Simulation summary

Task: estimate the r2SCAN+rVV10 shifted to the HSE06 gap result for CaLaCuTe2Se (space group Cmcm).
Answer: computed E_onset − Eg 0.60 eV, photon energy hν at the 10 per micron onset of direct absorption 2.79 eV, α at 589 nm (direct transitions only) 4.6 per μm and ideal solar conversion efficiency of a 0.5 micron thick PV cell without phonon-assisted absorption 16.7 %

Q: What does r2SCAN+rVV10 give for K2MgNpSe4 (space group P2/m)?
A: The valence-band separation Ev1 − Ev2 within the VBM spin channel is 0.12 eV.

Task: estimate the r2SCAN meta-GGA result for PtCu6Zn (space group P4/mmm).
Answer: reflectivity at 450 nm 57 %, reflectivity at 550 nm 67 %, reflectivity at 633 nm 72 % and reflectivity at 650 nm 73 %

Q: What does r2SCAN meta-GGA give for Nb6PdPt (space group Pm-3)?
A: The stiffness coefficient c11 is 383 GPa, the stiffness coefficient c12 is 118 GPa and the stiffness coefficient c44 is 61.9 GPa.

Q: What does r2SCAN meta-GGA give for Lu3Be2Si4 (space group C2/m)?
A: The ⟨ε2^inter⟩ (800–2500 nm) is 16.

Q: What does r2SCAN meta-GGA give for TaMnB4 (space group P6/mmm)?
A: The mean Bader effective charge QB of Ta is 1.54 e, the mean Bader effective charge QB of Mn is 1.00 e and the mean Bader effective charge QB of B is -0.63 e.

Task: estimate the r2SCAN meta-GGA result for Y3RhAg2 (space group P-3m1).
Answer: formation energy from the elements -0.50 eV/atom

Q: What does HSE06 hybrid DFT give for TaV2Se2S4 (space group P3m1)?
A: The computed Eg is 0.00 eV.

Q: What does r2SCAN meta-GGA give for Ca2MgIn3 (space group Fmmm)?
A: The hyperbolic bandwidth is 0.14 eV and the ⟨ε2^inter⟩ (800–2500 nm) is 33.

Q: What does r2SCAN+U give for Li3VCl6 (space group C2)?
A: The energy above the hull (EAH) is 7 meV atom⁻¹ and the density is 2.35 g/cm^3.

Q: What does r2SCAN meta-GGA give for Ta2Cr4Si5 (space group Ibam)?
A: The unscreened plasma frequency is 1.67 eV, the root-mean-square Fermi velocity is 1.64 ×10⁵ m/s, the resistivity–mean free path product (ρλ) is 31.2 ×10⁻¹⁶ Ω m², the smallest intraband plasma frequency is 1.22 eV, the plasma frequency along the direction where it is highest is 2.13 eV and the product of bulk resistivity and mean free path (ρ0λ) along the optimal axis is 20.5 ×10⁻¹⁶ Ω m².

Q: What does r2SCAN+U give for MnTaO4 (space group C2/m)?
A: The modulus of the tantalum nuclear quadrupole coupling e²Qq/h is 1192 MHz and the highest NQR transition frequency for Ta is 240 MHz.